{"compound": "WAsBr", "system": "free-standing 2D crystal", "method": "SCAN", "remark": "doubtful", "IP [eV]": 6.1}
{"compound": "Pt3GeSe4", "system": "sheet", "method": "LAK", "remark": "doubtful", "IP [eV]": 5.6}
{"compound": "Sb2S3", "system": "free-standing 2D crystal", "method": "HSE06", "IP [eV]": 5.9}
{"compound": "GaTe", "system": "free-standing 2D crystal", "method": "PBE", "IP [eV]": 5.3}
{"compound": "GeBi2Te4", "system": "sheet", "method": "PBEsol", "IP [eV]": 5.1}
{"compound": "GeBi2Se2Te2", "system": "free-standing 2D crystal", "method": "PBE", "remark": "doubtful", "IP [eV]": 5.2}
{"compound": "Sb3GaSe4Te2", "system": "free-standing 2D crystal, +1% in-plane biaxial strain", "method": "PBEsol", "remark": "doubtful", "IP [eV]": 5.1}
{"compound": "Sb6SSe2Te6", "system": "free-standing 2D crystal", "method": "HSE06", "remark": "doubtful", "IP [eV]": 5.3}
{"compound": "GeBiSbTe4", "system": "sheet", "method": "HSE06", "remark": "doubtful", "IP [eV]": 5.4}
{"compound": "PbO", "system": "free-standing 2D crystal, +1% in-plane biaxial strain", "method": "PBE", "IP [eV]": 4.0}
{"compound": "MoSeTe", "system": "sheet", "method": "r2SCAN", "remark": "doubtful", "IP [eV]": 4.9}
{"compound": "ReNbS2Te2", "system": "sheet, +1.2% biaxial strain in its plane", "method": "HSE06", "remark": "doubtful", "IP [eV]": 4.7}